With r2SCAN+U, we obtain for Cu2Co3O5 (No. 12) a calculated band gap of 1.05 eV.
With r2SCAN, we obtain for Li2Sc3P3S (R3m) a calculated band gap of 0.00 eV.
Calculations on Sc2MoN3 (C222) with r2SCAN yield a calculated band gap of 0.33 eV.
Calculations on Ba4CoFeN4 (No. 8) with HSE06 yield a calculated band gap of 1.34 eV.
Calculations on monazite-type CaSeO4 with HSE06 yield a calculated band gap of 5.85 eV.
Calculations on Gd2Mo2O7 (No. 88) with r2SCAN+U yield a calculated band gap of 0.81 eV.
With HSE06, we obtain for Cs10CrO5(N3)5F (No. 1) a calculated band gap of 1.65 eV.
With r2SCAN+rVV10, we obtain for B2Se3 (No. 36) (NSP calculation) a calculated band gap of 2.04 eV.
Calculations on CoHf2Se6 (P-3m1) with optB86b-vdW yield a calculated band gap of 0.00 eV.
With HSE06, we obtain for Na3Li2Fe3Zr2Ti2O15 (No. 150) a calculated band gap of 3.17 eV.
Calculations on BaCo2SnN2 (No. 47) with r2SCAN yield a calculated band gap of 0.00 eV.
With HSEsol, we obtain for Ba2SbI (R-3m) a calculated band gap of 1.49 eV.